Simulation summary

a 5-layer stack of MoS2 in AbA BcB AbA BcB CaC stacking (site letters run upward through the stack, cations lowercase and anions uppercase) was studied in HSE06 on r²SCAN+rVV10 geometries (remark: not checked against measurements), where its site-averaged electrostatic potential difference φ_2 − φ_1 (layers indexed bottom to top) equals -42.3 mV, its site-averaged electrostatic potential difference φ_3 − φ_2 (layers indexed bottom to top) equals 50.0 mV, its site-averaged electrostatic potential difference φ_4 − φ_3 (layers indexed bottom to top) equals -51.0 mV and its site-averaged electrostatic potential difference φ_5 − φ_4 (layers indexed bottom to top) equals -57.0 mV.

Within rev-vdW-DF2 with spin-orbit coupling, a 5-layer stack of BN in Ab Bc Cb Ac Ca stacking (site letters run upward through the stack, cations lowercase and anions uppercase) (remark: not checked against measurements) is found to have a site-averaged electrostatic potential difference φ_2 − φ_1 (layers indexed bottom to top) of 160.9 mV, a site-averaged electrostatic potential difference φ_3 − φ_2 (layers indexed bottom to top) of 1.5 mV, a site-averaged electrostatic potential difference φ_4 − φ_3 (layers indexed bottom to top) of -137.7 mV and a site-averaged electrostatic potential difference φ_5 − φ_4 (layers indexed bottom to top) of -30.6 mV.

Within HSE06 on r²SCAN+rVV10 geometries, a 5-layer stack of WSe2 in AbA CaC BcB AbA BaB stacking (sites lettered from the bottom, anions in capitals) (remark: not checked against measurements) is found to have a site-averaged electrostatic potential difference φ_2 − φ_1 (layers indexed bottom to top) of 51.9 mV, a site-averaged electrostatic potential difference φ_3 − φ_2 (layers indexed bottom to top) of 46.0 mV, a site-averaged electrostatic potential difference φ_4 − φ_3 (layers indexed bottom to top) of 45.0 mV and a site-averaged electrostatic potential difference φ_5 − φ_4 (layers indexed bottom to top) of -7.1 mV.

Within rev-vdW-DF2, a 5-layer stack of WS2 in AbA BcB CaC AcA BaB stacking (site letters run upward through the stack, cations lowercase and anions uppercase) (remark: not checked against measurements) is found to have a site-averaged electrostatic potential difference φ_2 − φ_1 (layers indexed bottom to top) of -52.3 mV, a site-averaged electrostatic potential difference φ_3 − φ_2 (layers indexed bottom to top) of -61.1 mV, a site-averaged electrostatic potential difference φ_4 − φ_3 (layers indexed bottom to top) of -0.1 mV and a site-averaged electrostatic potential difference φ_5 − φ_4 (layers indexed bottom to top) of 52.4 mV.